Crystal; Case; Functional; Remark; Result
aqueous cleavage of the Si-O bond of SiF-O at a corner of the cube Si8O12, whose other corners bear H (a cluster model of SiO2) by H3PO4; plus 3 explicit H2O, etchant conc. 1 M, proceeding associatively; PBE0-D3(BJ)/SMD//B3LYP-D4; this method missed its lab check; "Gibbs energy of the reactant complex relative to the separated reactants (25 °C) 26.0 kJ/mol; Gibbs energy of the first transition state relative to the separated reactants (Si-O forms, 25 °C) 57.8 kJ/mol; Gibbs energy of the intermediate relative to the separated reactants (adduct, 25 °C) 31.1 kJ/mol; Gibbs energy of the second transition state relative to the separated reactants (Si-O breaks and H transfer, 25 °C) 70.7 kJ/mol; Gibbs energy of the product complex relative to the separated reactants (25 °C) 12.3 kJ/mol"
Si-Si bond cleavage in Si(SiH3)(OH)2-SiH3 (a cluster model of silicon) by HF in aqueous solution; plus 3 explicit H2O, etchant conc. 1 M, proceeding associatively; r2SCAN-D4/SMD//B3LYP-D4; this method missed its lab check; "Gibbs energy of the reactant complex relative to the separated reactants (25 °C) 14.6 kJ/mol; Gibbs energy of the first transition state relative to the separated reactants (Si-F forms and 2 H transfers, 25 °C) 48.1 kJ/mol; Gibbs energy of the intermediate relative to the separated reactants (adduct, 25 °C) 33.2 kJ/mol; Gibbs energy of the second transition state relative to the separated reactants (Si-Si breaks and 2 H transfers, 25 °C) 69.5 kJ/mol; Gibbs energy of the product complex relative to the separated reactants (25 °C) -107.7 kJ/mol"
cleavage of the germanium–hydrogen bond by aqueous F⁻ in germanium modeled as a Ge(GeH3)F2–H cluster; plus 3 explicit H2O, etchant conc. 1 M, proceeding associatively; r2SCAN-D4/SMD//B3LYP-D4; this method missed its lab check; "Gibbs energy of the reactant complex relative to the separated reactants (25 °C) 31.1 kJ/mol; Gibbs energy of the first intermediate relative to the separated reactants (adduct, 25 °C) 0.6 kJ/mol; Gibbs energy of the second transition state relative to the separated reactants (Ge-O forms, 25 °C) 53.9 kJ/mol; Gibbs energy of the second intermediate relative to the separated reactants (adduct, 25 °C) 46.9 kJ/mol; Gibbs energy of the third transition state relative to the separated reactants (Ge-H breaks and 3 H transfers, 25 °C) 108.0 kJ/mol; Gibbs energy of the product complex relative to the separated reactants (25 °C) -31.7 kJ/mol"
the aqueous cleavage of the Si-N bond of Si(OH)3-N(SiH3)2 (a cluster model of silicon nitride) by HF with HCl; 3 further explicit waters, etchant at 1 mol/L, its parts already together, associative path; LC-ωPBE-D3(BJ)/SMD//B3LYP-D4; this method missed its lab check; "Gibbs energy of the reactant complex relative to the separated reactants (25 °C) 18.2 kJ/mol; Gibbs energy of the first transition state relative to the separated reactants (Si-F forms and H transfer, 25 °C) 56.1 kJ/mol; Gibbs energy of the intermediate relative to the separated reactants (adduct, 25 °C) 2.8 kJ/mol; Gibbs energy of the second transition state relative to the separated reactants (Si-N breaks, 25 °C) 7.4 kJ/mol; Gibbs energy of the product complex relative to the separated reactants (25 °C) -37.3 kJ/mol"